Computed values

LAK on r2SCAN geometries gives an O atom (bonded to 1 In and 2 Ga; 3.22 Å from the defect) at an O vacancy holding one H (charge -1; as H on metal; the missing O was bonded to 3 In and 1 Ga; nearest metals Ga at 1.6 Å, In at 2.3 Å, In at 2.6 Å, In at 3.0 Å and In at 3.6 Å) in amorphous indium-gallium oxide (3:1 In:Ga) (remark: such values missed their lab check; a learned potential made the glass; it may ionize in a larger cell; metals trap two of the electrons, and in HSE06 such forms are almost never as stable as charge +1) an oxygen-17 quadrupolar coupling C_Q of 5.38 MHz.

r²SCAN predicts that an O atom (bonded to 1 In, 1 Ga and 2 Zn; to 1 In, 1 Ga and 1 Zn without the defect; 2.76 Å from the defect) at interstitial H (charge +1; as a hydroxyl; nearest metals Zn at 2.3 Å, Zn at 2.4 Å, In at 2.6 Å, In at 2.6 Å and In at 2.8 Å) in amorphous In-Ga-Zn oxide (In:Ga:Zn = 3:1:2) (remark: such values missed their lab check; a learned potential made the glass) has an oxygen-17 quadrupolar coupling C_Q of -2.37 MHz and a quadrupolar asymmetry parameter η<sub>Q</sub> of 0.61.

HSE06 on r2SCAN geometries predicts that an O atom (bonded to 2 In and 1 Zn; to 3 In and 1 Zn without the defect; 3.07 Å from the defect) at an O vacancy holding two H (charge 0; as two H on metals; the missing O was bonded to 4 In; nearest metals In at 1.9 Å, In at 2.4 Å, In at 2.6 Å, In at 3.5 Å and In at 3.6 Å) in In-Ga-Zn oxide (amorphous, 2:1:1 metal atomic ratio) (remark: such values missed their lab check; a learned potential made the glass; includes a lasting rearrangement of the glass; the sign means little, as η is near 1) has an oxygen-17 quadrupolar coupling C_Q of -2.93 MHz.

r²SCAN gives an O atom (neighbours Zn at 1.97 Å (which has 3 O), Ga at 1.97 Å (5 O), Zn at 2.03 Å (4 O), In at 2.19 Å (6 O); 2.66 Å from the defect) at an O vacancy holding one H (charge -1; as H on metal; the missing O was bonded to 1 Ga and 2 Zn; nearest metals Zn at 1.6 Å, Zn at 1.7 Å, Zn at 2.1 Å, Zn at 2.2 Å and Zn at 3.3 Å) in In-Ga-Zn oxide (amorphous, 1:1:4 metal atomic ratio) (remark: such values missed their lab check; a learned potential made the glass; it may ionize in a larger cell; metals trap two of the electrons, and in HSE06 such forms are almost never as stable as charge +1; includes a lasting rearrangement of the glass) an oxygen-17 quadrupolar coupling C_Q of -2.52 MHz and a quadrupolar asymmetry parameter η<sub>Q</sub> of 0.38.

r2SCAN with semicore states predicts that an O atom (bonded to 2 Ga and 1 Zn at 1.80 to 2.00 Å) in amorphous InGaZnO<sub>4</sub> quenched at 3 K/ps (undefected host, quenched structure no. 1) (remark: such values missed their lab check; a learned potential made the glass) has an oxygen-17 quadrupolar coupling C_Q of 4.77 MHz.

r²SCAN gives an O atom (bonded to 3 Ga; 2.67 Å from the defect) at an O vacancy (charge 0; the missing O was bonded to 3 Ga; nearest metals Ga at 1.4 Å, Ga at 1.6 Å, Ga at 2.3 Å, Ga at 3.4 Å and Zn at 3.4 Å) in amorphous gallium-zinc oxide (2:1 Ga:Zn) (remark: such values missed their lab check; a learned potential made the glass) an oxygen-17 quadrupolar coupling C_Q of 5.71 MHz and a quadrupolar asymmetry parameter η<sub>Q</sub> of 0.04.

r²SCAN gives an O atom (bonded to 1 In and 2 Ga; to 1 In and 3 Ga without the defect; 2.79 Å from the defect) at an O vacancy (charge 0; the missing O was bonded to 2 In and 2 Ga; nearest metals Ga at 1.8 Å, In at 1.8 Å, Ga at 2.2 Å, In at 2.8 Å and Ga at 3.5 Å) in amorphous indium-gallium oxide (1:2 In:Ga) (remark: such values missed their lab check; a learned potential made the glass; includes a lasting rearrangement of the glass) an oxygen-17 quadrupolar coupling C_Q of -2.55 MHz and a quadrupolar asymmetry parameter η<sub>Q</sub> of 0.43.

LAK on r2SCAN geometries gives an O atom (bonded to 2 Ga and 2 Zn; 3.01 Å from the defect) at interstitial H (charge +1; as a hydroxyl; nearest metals Zn at 2.4 Å, Ga at 2.6 Å, Ga at 2.6 Å, Zn at 2.8 Å and Zn at 2.8 Å) in amorphous Ga-Zn oxide (Ga:Zn = 5:1) (remark: such values missed their lab check; a learned potential made the glass) an oxygen-17 quadrupolar coupling C_Q of -2.48 MHz.

r²SCAN predicts that an O atom (bonded to 1 In, 1 Ga and 2 Zn; 3.81 Å from the defect) at interstitial H (charge -1; as a hydroxyl; nearest metals Zn at 2.3 Å, Zn at 2.5 Å, Zn at 2.7 Å, In at 2.7 Å and In at 2.8 Å) in In-Ga-Zn oxide (amorphous, 4:2:3 metal atomic ratio) (remark: such values missed their lab check; a learned potential made the glass; it may ionize in a larger cell; metals trap two of the electrons, and in HSE06 such forms are almost never as stable as charge +1) has an oxygen-17 quadrupolar coupling C_Q of -1.82 MHz and a quadrupolar asymmetry parameter η<sub>Q</sub> of 0.68.

LAK on r2SCAN geometries predicts that an O atom (bonded to 3 In at 2.04 to 2.10 Å) in amorphous indium-zinc oxide (5:1 In:Zn) (undefected host, quenched structure no. 1) (remark: such values missed their lab check; a learned potential made the glass) has an oxygen-17 quadrupolar coupling C_Q of 4.59 MHz.

HSE06 on r2SCAN geometries gives an O atom (bonded to 1 In, 1 Ga and 1 Zn; 2.55 Å from the defect) at interstitial H (charge -1; as H on metal; nearest metals Ga at 1.6 Å, Ga at 2.4 Å, In at 2.4 Å, Zn at 2.5 Å and Zn at 3.2 Å) in In-Ga-Zn oxide (amorphous, 1:1:2 metal atomic ratio) (remark: such values missed their lab check; a learned potential made the glass; usually not the lowest form at this charge; the sign means little, as η is near 1) an oxygen-17 quadrupolar coupling C_Q of -5.22 MHz.

r²SCAN gives an O atom (bonded to 1 In and 2 Ga; 2.72 Å from the defect) at an O vacancy (charge 0; the missing O was bonded to 3 Ga; nearest metals Ga at 1.4 Å, Ga at 1.5 Å, Ga at 2.3 Å, Ga at 2.7 Å and Ga at 3.4 Å) in amorphous indium-gallium oxide (1:5 In:Ga) (remark: such values missed their lab check; a learned potential made the glass; includes a lasting rearrangement of the glass) an oxygen-17 quadrupolar coupling C_Q of -6.10 MHz and a quadrupolar asymmetry parameter η<sub>Q</sub> of 0.88.

r²SCAN predicts that an O atom (bonded to 1 Ga and 3 Zn; 3.00 Å from the defect) at interstitial H (charge -1; as H on metal; nearest metals Ga at 1.6 Å, Zn at 1.9 Å, Zn at 2.6 Å, Ga at 2.7 Å and Ga at 3.1 Å) in In-Ga-Zn oxide (amorphous, 1:3:6 metal atomic ratio) (remark: such values missed their lab check; a learned potential made the glass; usually not the lowest form at this charge) has an oxygen-17 quadrupolar coupling C_Q of 2.53 MHz and a quadrupolar asymmetry parameter η<sub>Q</sub> of 0.60.

HSE06 on r2SCAN geometries gives an O atom (bonded to 3 In and 1 Zn; 3.06 Å from the defect) at an O vacancy holding one H (charge -1; as H on metal; the missing O was bonded to 3 In; nearest metals In at 2.1 Å, In at 2.1 Å, In at 2.2 Å, Ga at 3.3 Å and In at 3.3 Å) in amorphous In-Ga-Zn oxide (In:Ga:Zn = 2:1:2) (remark: such values missed their lab check; a learned potential made the glass; metals trap two of the electrons, and in HSE06 such forms are almost never as stable as charge +1) an oxygen-17 quadrupolar coupling C_Q of 1.96 MHz.

r²SCAN gives an O atom (bonded to 2 Ga and 2 Zn; 2.92 Å from the defect) at an O vacancy holding one H (charge +1; as H on metal; the missing O was bonded to 1 Ga and 3 Zn; nearest metals Zn at 1.7 Å, Zn at 1.8 Å, Zn at 2.6 Å, Ga at 3.2 Å and Ga at 3.2 Å) in amorphous gallium-zinc oxide (1:1 Ga:Zn) (remark: such values missed their lab check; a learned potential made the glass; includes a lasting rearrangement of the glass) an oxygen-17 quadrupolar coupling C_Q of 2.45 MHz and a quadrupolar asymmetry parameter η<sub>Q</sub> of 0.32.

LAK on r2SCAN geometries gives an O atom (bonded to 2 In and 1 Ga at 1.80 to 2.15 Å) in In-Ga-Zn oxide (amorphous, 2:2:1 metal atomic ratio) (undefected host, quenched structure no. 6) (remark: such values missed their lab check; a learned potential made the glass) an oxygen-17 quadrupolar coupling C_Q of 4.84 MHz.

LAK on r2SCAN geometries gives an O atom (bonded to 3 In and 1 Zn; 3.29 Å from the defect) at interstitial H (charge -1; as a hydroxyl; nearest metals Zn at 2.4 Å, Zn at 2.6 Å, Zn at 2.7 Å, Zn at 2.7 Å and Zn at 2.9 Å) in amorphous In-Zn oxide (In:Zn = 1:1) (remark: such values missed their lab check; a learned potential made the glass; it may ionize in a larger cell; metals trap two of the electrons, and in HSE06 such forms are almost never as stable as charge +1; includes a lasting rearrangement of the glass) an oxygen-17 quadrupolar coupling C_Q of 1.97 MHz.

HSE06 on r2SCAN geometries predicts that an O atom (bonded to 1 In and 3 Zn; 3.44 Å from the defect) at an O vacancy holding two H (charge +2; as one H on metal and a hydroxyl; the missing O was bonded to 2 In and 2 Zn; nearest metals Zn at 1.9 Å, In at 2.0 Å, In at 2.3 Å, Zn at 3.0 Å and Zn at 3.5 Å) in amorphous indium-zinc oxide (1:2 In:Zn) (remark: such values missed their lab check; a learned potential made the glass; the sign means little, as η is near 1) has an oxygen-17 quadrupolar coupling C_Q of 2.74 MHz.

HSE06 on r2SCAN geometries gives an O atom (bonded to 1 In and 2 Ga; 3.11 Å from the defect) at an O vacancy holding one H (charge -1; as H on metal; the missing O was bonded to 1 In and 2 Ga; nearest metals Ga at 1.7 Å, In at 1.8 Å, Ga at 2.3 Å, Ga at 3.2 Å and Ga at 3.3 Å) in In-Ga-Zn oxide (amorphous, 1:4:1 metal atomic ratio) (remark: such values missed their lab check; a learned potential made the glass; metals trap two of the electrons, and in HSE06 such forms are almost never as stable as charge +1) an oxygen-17 quadrupolar coupling C_Q of 4.04 MHz.

r²SCAN predicts that an O atom (bonded to 3 In and 1 Zn; 3.26 Å from the defect) at an O vacancy holding one H (charge +1; as H on metal; the missing O was bonded to 3 In; nearest metals In at 2.0 Å, In at 2.1 Å, In at 2.8 Å, In at 3.3 Å and In at 3.7 Å) in amorphous indium-zinc oxide (2:1 In:Zn) (remark: such values missed their lab check; a learned potential made the glass; the sign means little, as η is near 1) has an oxygen-17 quadrupolar coupling C_Q of 2.96 MHz and a quadrupolar asymmetry parameter η<sub>Q</sub> of 0.94.

HSE06 on r2SCAN geometries gives an O atom (bonded to 3 In and 1 Ga at 1.86 to 2.32 Å) in In-Ga-Zn oxide (amorphous, 10:1:1 metal atomic ratio) (undefected host, quenched structure no. 1) (remark: such values missed their lab check; a learned potential made the glass) an oxygen-17 quadrupolar coupling C_Q of -2.66 MHz.

HSE06 on r2SCAN geometries predicts that an O atom (bonded to 4 In; 2.72 Å from the defect) at an O vacancy holding one H (charge +1; as H on metal; the missing O was bonded to 3 In and 1 Ga; nearest metals In at 2.2 Å, In at 2.3 Å, Zn at 2.8 Å, In at 2.8 Å and Ga at 3.3 Å) in In-Ga-Zn oxide (amorphous, 4:1:1 metal atomic ratio) (remark: such values missed their lab check; a learned potential made the glass) has an oxygen-17 quadrupolar coupling C_Q of 2.30 MHz.

r2SCAN with semicore states gives an O atom (bonded to 2 Ga and 1 Zn at 1.84 to 2.01 Å) (the lower in coupling of 2 such) in amorphous In-Ga-Zn oxide (In:Ga:Zn = 1:3:2) (defect-free, quenched sample 2) (remark: such values missed their lab check; a learned potential made the glass) an oxygen-17 quadrupolar coupling C_Q of 4.93 MHz.

HSE06 on r2SCAN geometries gives an O atom (bonded to 3 In and 1 Zn; 3.40 Å from the defect) at interstitial H (charge -1; as a hydroxyl; nearest metals Zn at 2.3 Å, Zn at 2.5 Å, Zn at 2.6 Å, In at 2.7 Å and Zn at 3.0 Å) in amorphous indium-zinc oxide (1:3 In:Zn) (remark: such values missed their lab check; a learned potential made the glass; it may ionize in a larger cell; metals trap two of the electrons, and in HSE06 such forms are almost never as stable as charge +1) an oxygen-17 quadrupolar coupling C_Q of 3.61 MHz.

r2SCAN with semicore states gives an O atom (bonded to 3 Ga at 1.88 to 1.92 Å) (the higher in coupling of 2 such) in non-crystalline Ga<sub>2</sub>O<sub>3</sub> (undefected host, quenched structure no. 2) (remark: such values missed their lab check; a learned potential made the glass) an oxygen-17 quadrupolar coupling C_Q of 5.46 MHz.

LAK on r2SCAN geometries predicts that an O atom (bonded to 2 Ga and 1 Zn; 2.69 Å from the defect) at interstitial H (charge -1; as H on metal; nearest metals In at 1.8 Å, Ga at 2.0 Å, Ga at 2.6 Å, Zn at 2.8 Å and In at 3.4 Å) in amorphous In-Ga-Zn oxide (In:Ga:Zn = 5:1:3) (remark: such values missed their lab check; a learned potential made the glass; usually not the lowest form at this charge) has an oxygen-17 quadrupolar coupling C_Q of 4.32 MHz.

r²SCAN predicts that an O atom (bonded to 1 In and 2 Ga; 3.39 Å from the defect) at an O vacancy holding two H (charge +2; as one H on metal and a hydroxyl; the missing O was bonded to 1 In and 2 Ga; nearest metals Ga at 1.6 Å, In at 2.1 Å, Ga at 2.7 Å, Ga at 3.0 Å and In at 3.2 Å) in amorphous indium-gallium oxide (1:1 In:Ga) (remark: such values missed their lab check; a learned potential made the glass) has an oxygen-17 quadrupolar coupling C_Q of 5.67 MHz and a quadrupolar asymmetry parameter η<sub>Q</sub> of 0.18.

LAK on r2SCAN geometries predicts that an O atom (bonded to 3 Ga; 3.46 Å from the defect) at an O vacancy holding one H (charge +1; as H on metal; the missing O was bonded to 2 In and 1 Ga; nearest metals Ga at 1.7 Å, In at 2.1 Å, In at 3.3 Å, In at 3.5 Å and Ga at 3.6 Å) in amorphous In-Ga-Zn oxide (In:Ga:Zn = 2:3:1) (remark: such values missed their lab check; a learned potential made the glass) has an oxygen-17 quadrupolar coupling C_Q of 5.18 MHz.

r²SCAN predicts that an O atom (bonded to 2 Ga and 1 Zn; 3.69 Å from the defect) at an O vacancy (charge 0; the missing O was bonded to 2 Ga and 1 Zn; nearest metals Ga at 1.5 Å, Ga at 1.6 Å, Zn at 2.1 Å, Zn at 3.4 Å and Ga at 3.5 Å) in In-Ga-Zn oxide (amorphous, 1:2:1 metal atomic ratio) (remark: such values missed their lab check; a learned potential made the glass) has an oxygen-17 quadrupolar coupling C_Q of 6.15 MHz and a quadrupolar asymmetry parameter η<sub>Q</sub> of 0.55.